DFT results

intermediate of the gas-phase ligand exchange Rh(hfac)(CO)2 + AlH(CH3)2 → RhH(CO)2 + Al(hfac)(CH3)2, singlet, with both the old and the new bonds; hfac: hexafluoroacetylacetonate | ωB97X-D3(BJ) | Al-O distance (bond that the reaction forms) 1.84 Å | Al-O Mayer bond order (bond that the reaction forms) 0.64
zero-bias MIM junction of FE Hf$_{0.5}$Zr$_{0.5}$O$_{2}$(001) (Pca2_1) with W(110) on both sides, 8 cation planes thick, ordered alloy, bcc W strained to fit the film, abrupt single-domain model, polarization counted from cubic fluorite, with 1/2 H added for each outermost cation at its top interface | r²SCAN+rVV10 (remark: not checked against measurements; such voltages were far off in lab checks, mostly with the wrong sign) | built-in voltage (top electron barrier minus bottom, at zero displacement field) 0.02 V
F-covered InP(110) at a coverage of 16.3 F atoms/nm², starting from the clean surface, removal of one surface atom as PF3(g), 1.47 nm² cell | HSE06//r²SCAN+rVV10 (remark: not checked against measurements; a rebuilt layer, which a real surface needn't reach; an upper bound) | removal energy (at the easiest site found, with any ligands taken from the surface) 0.99 eV
gas-phase oxidative addition Rh(MeCp) + CH3CH2I → Rh(C2H5)(MeCp)I | ωB97X-D3(BJ) | activation entropy at 298 K and 1 bar (from separated reactants, triplet path) -169.4 J/(mol K) | zero-point contribution to the activation enthalpy (from separated reactants, triplet path) -1.7 kJ/mol
amorphous ternary oxide containing indium and zinc in a mole ratio of 2 to 1, O atom (bonded to 2 In and 1 Zn; 3.17 Å from the defect) at interstitial H (charge -1; as H on metal; nearest metals In at 1.8 Å, In at 1.9 Å, In at 3.0 Å, In at 3.4 Å and Zn at 3.7 Å) | r2SCAN (remark: such values missed their lab check; a learned potential made the glass; usually not the lowest form at this charge; includes a lasting rearrangement of the glass) | quadrupole coupling C_Q of ¹⁷O 4.66 MHz | field-gradient asymmetry η 0.38
Ca/Si co-substituted wurtzite AlN with cation-site fractions of 16.7% Ca and 16.7% Si, (0001) film at +3% biaxial strain, one quasi-random Al32Ca8Si8N48 cell, uniform polarization reversal through the layered hexagonal structure | HSE06 on r²SCAN+rVV10 geometries (remark: not checked against measurements) | switching barrier 313.9 meV per formula unit
initially bare (1$\bar{1}$02) surface of α-Al$_{2}$O$_{3}$ after O → 2 Br exchange at 6.6 O sites per nm², 1.22 nm² cell | r²SCAN+rVV10 (remark: a rebuilt layer, which a real surface needn't reach) | mean Bader charge before the modification (lifted surface Al bonded to 3 Br of the added atoms) 2.58 e | mean Bader charge after the modification (lifted surface Al bonded to 3 Br of the added atoms) 2.46 e | mean length of the intact back bonds to O before the modification (lifted surface Al bonded to 3 Br of the added atoms) 1.938 Å | mean length of the intact back bonds to O after the modification (lifted surface Al bonded to 3 Br of the added atoms) 1.821 Å
Si, Al-Ga pair ($\mathrm{Al_{Si}}$–$\mathrm{Ga_{Si}}$), net spin 1 μB at charge -1 and 0 μB at charge -2 | r2SCAN (remark: the pair isn't bound at some charges; such barriers missed their lab check, and real ones can be far lower) | classical capture barrier from the configuration-coordinate curves (electron capture at charge -1) 0.02 eV | Marcus capture barrier (electron capture at charge -1) 0.02 eV | Marcus capture barrier (hole capture at charge -2) 0.45 eV
hydroxylated monoclinic HfO$_{2}$($\bar{1}$11) with 2.3 terminal and 2.3 bridging OH/nm², reaction O-H* + O-AlMe(OiPr)* → (O)2Al(OiPr)* + CH4 (later ligand exchange; following O-H* + AlMe2(OiPr) → O-AlMe(OiPr)* + CH4; the grafted Al is bonded to one O and one OH of the surface), 1.31 nm² cell | r²SCAN+rVV10 | H-C distance at the transition state (a bond that the reaction forms) 1.40 Å | O-H distance at the transition state (a bond that the reaction breaks) 1.30 Å | Al-C distance at the transition state (a bond that the reaction breaks) 2.10 Å | lower bound on the transition state's imaginary frequency 1360 cm-1
a-InGaZnO$_{4}$ obtained at a quenching rate of 3 K ps⁻¹, O atom (bonded to 1 In and 2 Ga; 3.45 Å from the defect) at interstitial H (charge -1; as a hydroxyl; nearest metals Zn at 2.5 Å, In at 2.5 Å, Zn at 2.5 Å, In at 2.6 Å and Zn at 2.6 Å) | r2SCAN (remark: not checked against measurements; a learned potential made the glass; it may ionize in a larger cell; metals trap two of the electrons, and in HSE06 such forms are almost never as stable as charge +1; includes a lasting rearrangement of the glass; without the cell's charged background, about 0.2 eV higher per unit of positive charge; with the core hole its sign may differ) | initial-state O 1s binding-energy shift (relative to its element's mean in the defect-free film) 0.21 eV | initial-state O 1s binding-energy shift (relative to the same atom without the defect) -0.29 eV
amorphous indium gallium zinc oxide with an atomic ratio of In:Ga:Zn = 2:3:1, O atom (bonded to 1 Ga and 2 Zn; 3.86 Å from the defect) at interstitial H (charge -1; as H on metal; nearest metals In at 2.0 Å, In at 2.0 Å, Ga at 2.6 Å, Zn at 3.2 Å and In at 3.3 Å) | r2SCAN (remark: not checked against measurements; a learned potential made the glass; usually not the lowest form at this charge; without the cell's charged background, about 0.2 eV higher per unit of positive charge; with the core hole its sign may differ) | initial-state O 1s binding-energy shift (relative to its element's mean in the defect-free film) -0.66 eV | initial-state O 1s binding-energy shift (relative to the same atom without the defect) -0.02 eV
6-layer stack of BN in Ab Ca Ab Bc Ab Bc stacking, sites lettered from the bottom, anions in capitals | HSE06 on r²SCAN+rVV10 geometries (remark: not checked against measurements) | mean electrostatic potential at layer 2's atoms minus layer 1's (from the bottom) -87.2 mV | mean electrostatic potential at layer 3's atoms minus layer 2's (from the bottom) 116.1 mV | mean electrostatic potential at layer 4's atoms minus layer 3's (from the bottom) 115.1 mV | mean electrostatic potential at layer 5's atoms minus layer 4's (from the bottom) -112.8 mV | mean electrostatic potential at layer 6's atoms minus layer 5's (from the bottom) 87.9 mV
amorphous ternary oxide containing indium and zinc in a mole ratio of 1 to 2, O atom (neighbours Zn at 1.96 Å (which has 4 O), Zn at 2.09 Å (4 O), Zn at 2.10 Å (4 O), In at 2.21 Å (5 O); 3.03 Å from the defect) at an O vacancy (charge +2; the missing O was bonded to 4 Zn; nearest metals Zn at 2.0 Å, Zn at 2.4 Å, Zn at 2.8 Å, Zn at 2.8 Å and Zn at 3.1 Å), 1 eV broadening, energy scale calibrated to ZnO's measured peak | r²SCAN with half a core hole (remark: such values missed their lab check; a learned potential made the glass; includes a lasting rearrangement of the glass) | onset of the O K-edge absorption (where the cross-section reaches 0.25 Mb) 531.33 eV | centroid of the O K-edge absorption (over 528 to 548 eV) 538.35 eV | peak energy of the O K-edge absorption (1st of 4 peaks) 534.5 eV | peak energy of the O K-edge absorption (2nd of 4 peaks) 536.9 eV | peak energy of the O K-edge absorption (3rd of 4 peaks) 542.4 eV | peak energy of the O K-edge absorption (4th of 4 peaks) 544.7 eV
H$_{2}$O* decomposition to OH* and H* on the (211) face of iridium carrying 1.6 acetylacetonate groups per square nanometer, 1.82 nm² cell, acac: acetylacetonate | rev-vdW-DF2 (remark: this method missed its lab check on clean surfaces' barriers; the layer rearranges into a lower form than its reference; the layer has a lower arrangement that the search missed; counts from the reactant's rearranged layer; the top may be too high, as its layer is in a higher form than the reactant's; the search may have missed a lower arrangement of the layer) | activation barrier from the adsorbed reactant 0.77 eV
gas-phase oxidative addition Pt(acac)2 + CH3OH → PtH(CH3O)(acac)2, acac: acetylacetonate | ωB97X-D3(BJ) | O-H distance (broken bond, in the product) 2.54 Å | O-H Mayer bond order (broken bond, in the product) 0.00 | Pt-O distance (new bond in the product) 1.95 Å | Pt-O Mayer bond order (new bond in the product) 0.81 | Pt-H distance (new bond in the product) 1.53 Å | Pt-H Mayer bond order (new bond in the product) 0.93
bare Pt(111), ordered monolayer of the phosphonic acid C12H27O3P (R-PO(OH)2 → RPO3* + H2, R = dodecyl), 4.28 molecules per nm², 2 per cell | BEEF-vdW on rev-vdW-DF2 geometries (remark: not checked against measurements) | reaction energy per molecule (from the uncoated surface and the gas, negative if favourable) -0.02 eV | work function of the uncoated surface 5.92 eV
Re [P6$_{3}$/mmc], vacancy-assisted vanadium migration, on Re's site, paired with a vacancy of Re | RPBE on r²SCAN geometries (remark: the same calculation in r2SCAN missed its lab check on differences between solutes) | activation energy of diffusion with equilibrium vacancies 4.45 eV | activation energy of diffusion at a fixed vacancy concentration 1.32 eV
the gas-phase dissociation Te(OiPr)2⁺ → Te(OiPr)⁺ + OiPr | ωB97M-V//ωB97X-D3(BJ) (remark: not checked against measurements) | dissociation energy at 0 K 2.86 eV
normal spinel MgAl$_{2}$O$_{4}$, Si at an interstitial site | DD-RSH-CAM (remark: a lower state may be missing; the guest may have taken a host atom's site; the host's gap may be too wide; this method missed its lab check) | transition level above valence band (+4/+2) 5.83 eV | transition level below conduction band (+4/+2) 3.41 eV
RuO2 [P42/mnm], rutile-type structure, in tension along [001], other stresses relaxed | r2SCAN | volume change (at 1% tensile strain) 0.3 % | volume change (at 2.5% tensile strain) 0.8 % | volume change (at 5% tensile strain) 1.8 % | volume change (at 7.5% tensile strain) 3.0 % | volume change (at 10% tensile strain) 4.3 % | volume change (at 12.5% tensile strain) 5.6 %
ZnO, Ag-vacancy pair ($\mathrm{Ag_{Zn}}$–$\mathrm{Vac_{Zn}}$), charge 0, spin 1/2, about Cs symmetry, nucleus: Zn with 4 O at 1.94 to 2.01 Å, 2.01 Å from the atom with the most spin, mean of 2 alike | PBEsol on HSE06 geometries (remark: not a gapped ground state in this method; the isotropic part lacks core polarization) | isotropic ⁶⁷Zn hyperfine coupling a -12.4 MHz | axial ⁶⁷Zn hyperfine coupling b (A∥ = a + 2b) -1.28 MHz
extra W atom in amorphous hydrogenated SiC (SiC:H) containing 42% H, charge +3, Fermi level at mid-gap, mean over cells' lowest sites | DD-PBE0 on r²SCAN geometries (remark: not checked against measurements; the glass is a bond-switching model; charge or spin leaves the guest in some cells) | solution energy (against a free W atom) 0.55 eV
the reaction Co(acac)2(g) + 2 SiH3N(CH3)2(g) → CoSi2(s) + 2 HN(CH3)2(g) + 2 CH3CCH(g) + 2 HCHO(g) + 2 CO(g) + 3 H2(g), acac: acetylacetonate | RPBE//rev-vdW-DF2 (remark: this method missed its lab check, putting depositions too far uphill) | electronic reaction energy 5.92 eV | reaction free energy with each gas at 1 bar (200 °C) -0.35 eV | reaction free energy with each gas at 1 bar (300 °C) -1.52 eV | reaction free energy with each gas at 1 bar (400 °C) -2.68 eV
CH3CH2O adsorbed on Rh(111) precovered with 2.5 Me-amd per nm², 1.57 nm² cell, Me-amd: N,N'-dimethylacetamidinate | optB88-vdW//rev-vdW-DF2 (remark: the same calculation in rev-vdW-DF2 missed its lab check on clean surfaces) | formation energy (against CH4(g), H2O(g) and H2(g)) 1.09 eV
α-cristobalite SiO$_{2}$(101) with a single-silanol density of 4.9 nm⁻², band of the O-H stretch of OH bonded to Hf and Si (one mode per cell) at the reacting site before the step Hf-O-H* + InMe3 → Hf-O-InMe2* + CH4 (earlier: HfCl4 binds at O-H and loses Cl as HCl, then H2O replaces the grafted group's Cl with OH, releasing HCl (three times)), 1.6 nm² cell | r²SCAN+rVV10 (remark: such values missed their lab check in r2SCAN+rVV10) | harmonic wavenumber 3693 cm-1 | anharmonic wavenumber (Morse estimate) 3501 cm-1 | harmonic wavenumber with D in place of H 2688 cm-1
zinc-blende Si$_{0.5}$Ge$_{0.5}$, Zn-for-Si substitution, an ordered alloy, charge 0, spin 1, about C3v symmetry, nucleus: Si with 4 Ge at 2.40 to 2.41 Å, 2.4 Å from the atom with the most spin, mean of 6 alike | DD-PBE0 on HSE06 geometries (remark: probably depends on the cell's size) | net spin on the atom (in its Voronoi cell) 0.032 electrons
amorphous ternary oxide containing indium and zinc in a mole ratio of 1 to 5, O atom (neighbours Zn at 1.89 Å (which has 3 O), Zn at 1.94 Å (3 O), Zn at 1.99 Å (4 O), In at 2.23 Å (6 O); 3.45 Å from the defect) at an O vacancy (charge +2; the missing O was bonded to 4 Zn; nearest metals Zn at 2.1 Å, Zn at 2.5 Å, Zn at 2.6 Å, Zn at 2.7 Å and Zn at 3.7 Å) | r²SCAN with half a core hole (remark: such values missed their lab check; a learned potential made the glass; includes a lasting rearrangement of the glass) | shift of the onset of the O K-edge absorption (relative to the same atom without the defect) -0.27 eV | shift of the centroid of the O K-edge absorption (relative to the same atom without the defect) 0.17 eV
Al diffusion along the coincidence interface of Cu(111) with bcc Ta(110), matched at 14:10 surface cells, rotated by 10.2°, Ta strained by 3.1% and -2.7% | RPBE (remark: the same calculation in r2SCAN missed its lab check; an idealized interface) | energy of the substitutional Al above the most stable state of Al there 0.00 eV | energy of the pair of substitutional Al and a vacancy on Cu sites above the most stable state of Al there 0.53 eV
F-43m BAs host with germanium incorporated at 1.56% of the arsenic lattice positions (5.7×10²⁰ cm⁻³), periodic array of neutral dopants, at the undoped r2SCAN lattice, no spin-orbit coupling | TASK on r²SCAN geometries (remark: the same calculation in HSE06 missed its lab check) | calculated change in the band gap on doping (between the host-like band edges) -0.056 eV
an O vacancy holding one H in amorphous Ga-Sn-Zn oxide (Ga:Sn:Zn = 1:2:4), mean over sites | HISS (remark: a learned potential made the glass; not checked against measurements) | lowest single-hop barrier (charge +1, from H on metal to a hydroxyl) 1.60 eV | lowest single-hop barrier (charge +1, H moves among the metals) 1.64 eV
the reaction Mo(CO)3* → Mo(CO)2* + CO* on Mo/Si-terminated tetragonal MoSi2(110) | RPBE//rev-vdW-DF2 (remark: this method puts whole depositions too far uphill) | reaction energy (each species adsorbed separately) -0.49 eV
Zn on Al's site near the interface of amorphous Al2O3 on amorphous InGaZnO4, 0.4 Å into the amorphous Al2O3 from interface 2, at a site bonded to 4 O, Fermi level at the VBM of amorphous InGaZnO4, against hcp Zn and fcc Al | HISS (remark: one site in one model; not converged with the cell's size; a hybrid's energy for a metal is a doubtful reference; not checked against measurements) | formation energy (charge 0) 6.42 eV